Simulation summary

We ran DFT-r2SCAN on the (210) surface of Cu in Fm-3m (16.0 Å slab, relaxed in the 1×1 cell, cut between atomic planes 0.80 Å apart, for the outermost Cu atom) and found that its outward displacement from the ideal bulk position is -0.13 Å, its in-plane shift Δr∥ from the bulk lattice site is 0.02 Å, its Bader charge is 0.00 e and its closest Cu–Cu separation is 2.409 Å.
When the [010]-oriented step edge on the aluminum-terminated (100) face of NiAl in Pm-3m, #221 (unreconstructed, one layer high, from the vicinal (301) surface with terraces 8.6 Å wide, lowest-energy edge termination in PBEsol at midway chemical potentials, whose least coordinated atom is Al with 8 neighbours, with 0.5 fewer Al atoms per period than the crystal and its terraces would have, for the Al atom with 8 neighbours within 2.98 Å) is calculated with DFT-PBEsol, the atomic shift from the bulk-truncated position perpendicular to the vicinal plane (positive toward the vacuum) is -0.07 Å and the average relative bond-length change Δd/d_bulk is -1.2 %.